BaO3Ti (001) (space group C2/m, #12), t_film = 18.1 Å by GAM => electron affinity 2.69 eV; vs observed: BaO3Ti (phase not stated): electron affinity = 3.82 eV (conduction band minimum relative to vacuum)
AgAuBr4Cl2Cs2 (100) (space group I4/mmm, #139), t_film = 3.8 Å by HSE06 => electron affinity 4.67 eV
S3TeW2 (space group C2/m, #12), isolated sheet, layer count 4 by HISS => electron affinity 3.39 eV
Ga3Al2As2Sb3 (space group I-4m2), (100) surface, 6.3 Å film by r²SCAN (remark: doubtful: the cells may differ in a second way, such as a distortion that only some of them made, so their differences needn't come from the stated change) => electron affinity 4.77 eV
IN3Rb2 (100) (space group P4/mbm, #127), t_film = 9.3 Å by PBEsol => electron affinity 1.38 eV
Cl6CsMnV (11-20) (space group P312, #149), t_film = 12.6 Å by r²SCAN => electron affinity 5.52 eV
Al2InN4Sc (11-20) (space group P3m1, #156), t_film = 8.3 Å by HSEsol => electron affinity 2.96 eV
Ga2S3 (space group Cmc21, #36), isolated sheet, 1 layer thick by rVV10 => electron affinity 5.16 eV
LaO4V (001) (space group I41/a, #88), t_film = 14.8 Å by r²SCAN+SOC => electron affinity 3.65 eV
Cs4RhO4 (space group C2/m), (010) surface, 13.2 Å film by r²SCAN+D3(BJ)-ATM => electron affinity 2.71 eV
BrClZr, Se_{Cl} center in a sheet, dopant: Se, 8.33% by HSE06 (remark: doubtful) => electron affinity 3.94 eV
SeTe2 (space group P63mc, #186), isolated sheet, layer count 2 by TASK (remark: doubtful) => electron affinity 5.04 eV
AlCl6Co (space group C2, #5), isolated sheet, 1 layer thick by HLE17 => electron affinity 7.35 eV
CdI2-type S2Si, isolated sheet, layer count 3 by LDA => electron affinity 5.29 eV
InNiO3 (001) (space group Pnma, #62), t_film = 5.1 Å by PBEsol => electron affinity 5.54 eV
Cl3CsK2 (010) (space group Immm, #71), t_film = 9.8 Å by HSE06 => electron affinity 0.94 eV